Computed values

Y2Cu6Al(10-10) slab (P-3m1), t_film = 13.9 Å by PBEsol (remark: doubtful) -> DOS within ~0.2 eV of EF 0.597 states/eV per atom
In3Sn (Pm-3m), (111) surface, 13.6 Å film by HSE06 (remark: doubtful) -> DOS within ~0.2 eV of EF 0.496 states/eV per atom
Ti2Al (P63/mmc) by r2SCAN-L -> DOS within ~0.2 eV of EF 1.114 states/eV per atom
UCuC2(100) slab (P4/nmm), t_film = 5.2 Å by PBEsol -> DOS within ~0.2 eV of EF 1.173 states/eV per atom, spin polarization P close to the Fermi level 34.27 %
Hf3Si(100) slab (I4/mmm), t_film = 4.1 Å by LDA -> DOS within ~0.2 eV of EF 1.211 states/eV per atom
CuZn2Al (Pmmn) by r2SCAN+rVV10 (remark: doubtful: it relaxed to a cell whose proportions differ from the given one's by over 8%) -> DOS within ~0.2 eV of EF 0.171 states/eV per atom
WTi2VC4, (11-20) film, about 8 Å thick, with Hf for the outermost Ti by HSE06 -> DOS within ~0.2 eV of EF 0.203 states/eV per atom
CrAl3(0001) slab (P6_3/mmc), t_film = 4.5 Å by LDA -> DOS within ~0.2 eV of EF 0.480 states/eV per atom, maximum local spin moment 0.000 Bohr magnetons